Computed values

BaAuCuZn in R3m | TM | average DOS within approximately ±0.2 eV of the Fermi level: 0.548 states/eV per atom | mean magnitude of the group velocity on the Fermi surface: 5.450 10⁵ m/s
Al<sub>3</sub>InPAs<sub>3</sub> in Pmm2 | GGA-PBEsol (remark: without LO-TO splitting) | highest phonon wavenumber at q = 0 (without LO–TO splitting): 410 cm⁻¹
AgVGe in P4/nmm | optPBE-vdW | calculated band gap E<sub>g</sub>: 0.00 eV
Al<sub>2</sub>Sr<sub>3</sub>As<sub>4</sub> in C2/c, +1.5% biaxial strain in the (100) plane | DD-PBE0 | calculated band gap E<sub>g</sub>: 1.84 eV
CaBi2SnO6 in R3, at 6 GPa | revM11 | calculated E<sub>g</sub>^dir: 9.321 eV
TiAs in P-6m2 | WC | average DOS within approximately ±0.2 eV of the Fermi level: 0.661 states/eV per atom | mean magnitude of the group velocity on the Fermi surface: 2.642 10⁵ m/s | degree of spin polarisation around E<sub>F</sub>: -6.36 % | largest single-site spin moment (m<sub>max</sub>): 0.502 Bohr magnetons
HgPb<sub>2</sub>MgTe<sub>4</sub> in Pm | GGA-PBEsol | formation energy: -0.33 eV/atom
Al<sub>3</sub>AgTi<sub>2</sub> in Cmmm, -1.5% biaxial strain in the (010) plane | r²SCAN | d<sub>max</sub> from Ag to its first coordination shell: 2.879 Å | (010) out-of-plane strain: 1.126 %
CaGeAs<sub>2</sub> in I-42d | OFR2 | formation energy: -0.52 eV/atom
KBeP in P-6m2 | GGA-PBEsol (remark: doubtful) | ε(0): 9.4
Hg4SSeTe2 in I-42m | r²SCAN (remark: without LO-TO splitting) | highest phonon wavenumber at q = 0 (without LO–TO splitting): 228 cm⁻¹
stannite CdCu<sub>2</sub>GeS<sub>4</sub> | GGA-PBEsol | formation energy: -0.44 eV/atom